Simulation summary

[rev-vdW-DF2] the reaction H2* + I* → HI* + H* on Sc/Si-terminated ScSi(010) (axes c < a < b): H-H distance in the transition state (breaking bond) = 2.71 Å, H-I distance in the transition state (forming bond) = 1.69 Å, magnitude of the transition state's imaginary frequency (rigid slab) = 46 cm-1, net Bader charge on the adsorbate in the transition state = -0.79 e, zero-point correction to the forward barrier = -0.08 eV
[rev-vdW-DF2] reaction H2* → 2 H* on Al-terminated γ-TiAl(110) precovered with 11.0 Cl per nm², in-plane cell area 1.37 nm² (remark: the layer has a lower arrangement that the search missed; the barrier may be too high, as the path starts above the reactants' lowest state; the surface itself rearranges; counts from the reactant's rearranged layer; the top may be too high, as its layer is in a higher form than the reactant's; may include a further rebuilding of the surface; the layer is metastable; the saddle is mainly another motion than the bond's breaking): H-H distance in the transition state (breaking bond) = 0.78 Å, magnitude of the transition state's imaginary frequency (rigid slab) = 429 cm-1, net Bader charge on the adsorbate in the transition state = -0.07 e, zero-point correction to the forward barrier = 0.04 eV